Computed values

Compound	Theory	Remark	Result
10^17.75 cm⁻³ Li-doped CdTe from growth at 1000 °C and anion share 0.2	our DFT code (r²SCAN)	-	common logarithm of the number of holes per cubic centimeter 17.83; log10 of the solid solubility limit in atoms/cm³ 21.39; chemical-potential supersaturation -0.883 eV
BAs–BP alloy (20% BP) doped with Be to 10^18.73 cm⁻³ and grown at 900 °C at anion share 0.5	our DFT code (r²SCAN)	-	common logarithm of the number of holes per cubic centimeter 18.71; acceptor ionisation energy 0.0516 eV; log10 of the solid solubility limit in atoms/cm³ 19.35; chemical-potential supersaturation -0.284 eV
GaP–AlP alloy (10% AlP) doped with Be to 10^19 cm⁻³ and grown at 1000 °C at anion share 0.4	HSE (33% exact exchange) defect energies in mass action	-	common logarithm of the number of holes per cubic centimeter 18.96; log₁₀ of the concentration of compensating charges in cm⁻³ 17.55
10^17 cm⁻³ Mg-doped InP from growth at 600 °C and anion share 0.7	our DFT code (r²SCAN)	-	common logarithm of the number of holes per cubic centimeter 16.98; chemical-potential supersaturation -0.518 eV
CuBr, doped with 10^16.5 cm⁻³ Na, grown at 120 °C with anion share 1	VASP (PBEsol with hybrid band edges)	-	common logarithm of the number of holes per cubic centimeter 15.30; acceptor ionisation energy 0.238 eV; log₁₀ of the concentration of compensating charges in cm⁻³ 18.64; log10 of the solid solubility limit in atoms/cm³ 16.93; chemical-potential supersaturation -0.0334 eV
BP (Be doping 10^19.05/cm³, O doping 10^16/cm³, growth temp. 1100°C, anion share 1)	VASP (PBEsol with hybrid band edges)	-	common logarithm of the number of holes per cubic centimeter 18.82; acceptor ionisation energy 0.0792 eV; log₁₀ of the concentration of compensating charges in cm⁻³ 17.06; chemical-potential supersaturation 1.43 eV
ZnTe, doped with 10^15.8 cm⁻³ As, grown at 700 °C with anion share 0.3	VASP (PBEsol)	-	common logarithm of the number of holes per cubic centimeter 17.65; log10 of the solid solubility limit in atoms/cm³ 20.08; chemical-potential supersaturation -1.27 eV
diamond (C) containing 10^19 B atoms/cm³, synthesized in 10^−1 bar of hydrogen at 1700 °C and subsequently heat-treated at 600 °C	VASP (PBEsol)	hydrogen from H2 or its compound with the anion, whichever gives it the lower chemical potential	common logarithm of the number of holes per cubic centimeter 17.73; chemical-potential supersaturation -1.09 eV